TiMoSTe3 [P3m1], -2.25% uniaxial strain along [0001], other dimensions held | rev-vdW-DF2 | calculated energy band gap 0.00 eV
ordered Cd0.5Hg0.25Zn0.25Se [Cm] | PET-OMat-S (machine-learned potential) | volume per atom 26.9 Å³ per atom